We ran optB88-vdW on a Pd-on-Rh substitution (site 1 of 2) in Pt$_7$Rh$_4$Ru in P$\bar{3}$m1 (25% Pd-doped) and found that its DOS near E$_F$ (about ±0.4 eV) is 1.512 states/eV per atom. When Si$_7$C$_5$Ge$_2$ in Imm2 is calculated with r2SCAN-L, the DOS near E$_F$ (about ±0.4 eV) is 0.122 states/eV per atom. We ran PBEsol on a neutral Pt vacancy in Pd$_7$Pt$_2$ in P$\bar{6}$2m (calculated in a cell of 27 atoms) and found that its DOS near E$_F$ (about ±0.4 eV) is 1.674 states/eV per atom. We ran PBEsol on Ru$_{12}$Sc$_2$P$_7$ in P$\bar{6}$ and found that its DOS near E$_F$ (about ±0.4 eV) is 0.529 states/eV per atom. We ran optB88-vdW on Ir2NiO6 in P42/mnm and found that its DOS near E$_F$ (about ±0.4 eV) is 0.574 states/eV per atom, its spin polarization near the Fermi level is 17.73 % and its largest on-site spin moment is 0.970 μB. When a neutral Sc-on-Y antisite in Y2ScNiCu2Al3 in Amm2 (36-atom cell) is calculated with r2SCAN, the DOS near E$_F$ (about ±0.4 eV) is 0.672 states/eV per atom. When Rh$_2$Mg$_2$Sr in P4/mbm is calculated with SOGGA, the DOS near E$_F$ (about ±0.4 eV) is 0.545 states/eV per atom. When BaAu3Bi3 in P63/m is calculated with PBEsol, the DOS near E$_F$ (about ±0.4 eV) is 0.383 states/eV per atom. When La$_2$Mg$_2$Sb$_2$N in I4/mmm is calculated with r2SCAN+D3(BJ), the DOS near E$_F$ (about ±0.4 eV) is 0.336 states/eV per atom. When a neutral Zr-on-Pt antisite (next to 6 Te) in Pt$_2$ZrS$_2$Te$_4$ in P3m1 (calculated in a cell of 36 atoms) is calculated with MS0, the DOS near E$_F$ (about ±0.4 eV) is 0.318 states/eV per atom. When a neutral Zn-on-Ru antisite (next to 6 Ru, 6 Si and 2 Zn) in ZnRu$_6$Si$_5$ in C2/m (calculated in a cell of 24 atoms) is calculated with r2SCAN, the DOS near E$_F$ (about ±0.4 eV) is 0.238 states/eV per atom. We ran r2SCAN+SOC on AlWNb$_2$C$_2$ in P6$_3$mc and found that its DOS near E$_F$ (about ±0.4 eV) is 0.387 states/eV per atom. We ran HSE06 on a Sc-on-Ti substitution in IrTiSi in Pnma (1 in every 8 substituted) (remark: doubtful: the cells may differ in a second way, such as a distortion that only some of them made, so their differences needn't come from the stated change) and found that its DOS near E$_F$ (about ±0.4 eV) is 0.339 states/eV per atom. We ran PBEsol on a Pb-on-Pt substitution in Sn$_3$Pt$_2$ in P6$_3$/mmc (25% Pb-doped) and found that its DOS near E$_F$ (about ±0.4 eV) is 0.401 states/eV per atom. When NiCu$_2$V in I$\bar{4}$m2 is calculated with TM, the DOS near E$_F$ (about ±0.4 eV) is 0.889 states/eV per atom, the spin polarization near the Fermi level is 27.07 % and the largest on-site spin moment is 0.896 μB. We ran PBEsol on Sn$_2$AuPdNi$_8$ in P$\bar{1}$ and found that its DOS near E$_F$ (about ±0.4 eV) is 1.312 states/eV per atom and its energy of mixing ΔE$_{mix}$ (reference states: Ni$_4$AuSn and Ni$_4$PdSn, both in space group C2/m) is 1.454 meV per atom. When an In-on-Sb substitution in SbTe$_5$ in P2/m (1 in every 4 substituted) is calculated with LDA, the DOS near E$_F$ (about ±0.4 eV) is 0.439 states/eV per atom. When YScRhPt in P4mm is calculated with BEEF-vdW, the DOS near E$_F$ (about ±0.4 eV) is 0.584 states/eV per atom. We ran LDA on PdSrSb in I4$_1$md and found that its DOS near E$_F$ (about ±0.4 eV) is 0.454 states/eV per atom. When Ca6Ag5PdAl9 in P-1 (middle pair) is calculated with r2SCAN, the DOS near E$_F$ (about ±0.4 eV) is 0.422 states/eV per atom. When a neutral Ge-on-Al antisite in Al$_2$EuGe$_2$ in P$\bar{3}$m1 (calculated in a cell of 30 atoms) is calculated with HSE06, the DOS near E$_F$ (about ±0.4 eV) is 0.129 states/eV per atom, the spin polarization near the Fermi level is 22.64 %, the total spin moment per cell is 42.08 μB and the largest on-site spin moment is 6.923 μB. We ran HSE06 on a neutral La vacancy (8-fold site) in Ga$_4$YLa$_3$ in P4/mmm (calculated in a cell of 32 atoms) and found that its DOS near E$_F$ (about ±0.4 eV) is 0.508 states/eV per atom. We ran PBEsol on Ni substituting for Si in fluorite-type CoSi2 in Fm-3m (1 in 32) and found that its DOS near E$_F$ (about ±0.4 eV) is 0.411 states/eV per atom. When a neutral Ga-on-Al antisite (site 2 of 2) in ordered IrGa$_{0.2}$Al$_{0.8}$ in P4/mmm (calculated in a cell of 40 atoms) is calculated with r2SCAN, the DOS near E$_F$ (about ±0.4 eV) is 0.362 states/eV per atom.